First-principles data

formula  symmetry  theory  result
RbSbH<sub>2</sub>Cl<sub>8</sub>  P-1  r2SCAN+rVV10  electron mass (at 2° from [1−10]) 1.9 m_e; electron mass (at 11° from [11−1]) 12 m_e; electron mass (at 15° from [111]) 20 m_e
Zr<sub>2</sub>HgI<sub>4</sub>  C2/m  r2SCAN+rVV10  electron mass (along b) 0.41 m_e; electron mass (at 23° from the normal to the ab plane) 1.4 m_e; electron mass (at 4° from [10−1]) 4.3 m_e
ULiK<sub>2</sub>Te<sub>4</sub>  P2/m  r2SCAN+rVV10  electron mass (along b) 1.3 m_e; electron mass (at 4° from a) 7.3 m_e
InNaOSe  Pmc2<sub>1</sub>  r²SCAN  electron mass (along a) 0.23 m_e; electron mass (along c) 0.29 m_e; electron mass (along b) 0.31 m_e
CuCaF<sub>5</sub>  P2<sub>1</sub>/c  r²SCAN  electron mass (along c) 1.9 m_e; electron mass (along b) 40 m_e
PuAuBaS<sub>3</sub>  Cmcm  r²SCAN  electron mass (along c) 4.5 m_e; electron mass (along a) 7.9 m_e; electron mass (along b) 30 m_e
Cs2YbF5  C2/m  r²SCAN  electron mass (along b) 25 m_e
Na3CuTi2S6  C2/m  r²SCAN  electron mass (at 3° from the normal to the bc plane) 1.4 m_e; electron mass (along b) 1.9 m_e; electron mass (at 3° from c) 4.8 m_e
CaB2S4  Cc  r²SCAN  electron mass (at 9° from [10−1]) 0.73 m_e; electron mass (at 13° from [101]) 1.6 m_e; electron mass (along b) 2.2 m_e
MgCaSe<sub>2</sub>  R-3m  r²SCAN  electron mass (in the ab plane) 0.46 m_e; electron mass (along c) 0.44 m_e
CoCmO<sub>3</sub>  R-3c  r2SCAN+U  electron mass (in the ab plane) 0.77 m_e; electron mass (along c) 0.88 m_e
thortveitite-type erbium disilicate  -  r²SCAN  electron mass (at 6° from [10−1]) 0.48 m_e; electron mass (at 15° from [101]) 0.52 m_e; electron mass (along b) 0.54 m_e
Sr3La2PuN6  C2/m  r²SCAN  electron mass (along b) 4.2 m_e; electron mass (at 20° from the normal to the bc plane) 4.2 m_e; electron mass (at 20° from c) 6.2 m_e
KSr2USe5  Immm  r2SCAN+rVV10  electron mass (along a) 3.5 m_e; electron mass (along c) 5.7 m_e; electron mass (along b) 11 m_e
RbCl3  Pnma  r2SCAN+rVV10  electron mass (along a) 8.4 m_e; electron mass (along c) 12 m_e; electron mass (along b) 38 m_e
RhInCa<sub>2</sub>O<sub>6</sub>  P2<sub>1</sub>/c  r²SCAN  electron mass (at 6° from c) 3.9 m_e; electron mass (along b) 4.8 m_e; electron mass (at 6° from the normal to the bc plane) 7.4 m_e
ThCeCa<sub>2</sub>P<sub>4</sub>  P2/m  r2SCAN+rVV10  electron mass (along b) 6.8 m_e; electron mass (at 10° from [101]) 11 m_e; electron mass (at 9° from [10−1]) 23 m_e
PaSrS<sub>3</sub>  Pnma  r²SCAN  electron mass (along b) 5.2 m_e; electron mass (along a) 19 m_e
KNpS2  R-3m  r2SCAN+rVV10  electron mass (in the ab plane) 0.37 m_e; electron mass (along c) 0.72 m_e
BaAl2GeS6  P1  r²SCAN  electron mass (at 21° from [111]) 1.1 m_e; electron mass (at 8° from [1−1−1]) 2.2 m_e; electron mass (at 9° from [01−1]) 2.8 m_e
MnSrBaS<sub>3</sub>  Cmcm  r2SCAN+rVV10  electron mass (along a) 0.46 m_e; electron mass (along b) 0.69 m_e; electron mass (along c) 0.87 m_e
MoNbO<sub>4</sub>  Cmmm  r2SCAN+U  electron mass (along b) 0.45 m_e; electron mass (along c) 0.77 m_e; electron mass (along a) 4.5 m_e
VRb<sub>2</sub>TeSe<sub>2</sub>  C2/m  r2SCAN+rVV10  electron mass (at 20° from the normal to the ab plane) 1.6 m_e; electron mass (at 2° from [10−1]) 3.2 m_e; electron mass (along b) 5.3 m_e
cesium tetrabromoaluminate (CsAlBr<sub>4</sub>)  Pnma  r2SCAN+rVV10  electron mass (along b) 0.35 m_e; electron mass (along c) 0.41 m_e; electron mass (along a) 0.43 m_e
Zn3CoAl8O16  P-4m2  r2SCAN+U  electron mass (in the ab plane) 0.42 m_e; electron mass (along c) 0.43 m_e
V<sub>2</sub>CrGaO<sub>6</sub>  R3  r2SCAN+U  electron mass (in the ab plane) 5.7 m_e; electron mass (along c) 2.4 m_e
K2SrNb6Cl18  R-3  r²SCAN  electron mass (in the ab plane) 24 m_e; electron mass (along c) 20 m_e
GaInCdTe<sub>2</sub>Se<sub>2</sub>  C2  r2SCAN+rVV10  electron mass (at 18° from the normal to the ab plane) 0.14 m_e; electron mass (at 18° from a) 0.15 m_e; electron mass (along b) 0.25 m_e
Bi<sub>2</sub>Sr<sub>3</sub>BaO  I4mm  r2SCAN+rVV10  electron mass (in the ab plane) 0.17 m_e; electron mass (along c) 1.0 m_e
TiSnP<sub>2</sub>O<sub>8</sub>  P2<sub>1</sub>/m  r²SCAN  electron mass (along b) 5.2 m_e; electron mass (at 3° from a) 6.7 m_e
Y<sub>3</sub>NdS<sub>6</sub>  P2<sub>1</sub>/m  r²SCAN  electron mass (along b) 0.43 m_e; electron mass (at 7° from the normal to the ab plane) 0.94 m_e; electron mass (at 7° from a) 1.6 m_e
SnP2Se6  R3  r2SCAN+rVV10  electron mass (in the ab plane) 0.21 m_e; electron mass (along c) 0.64 m_e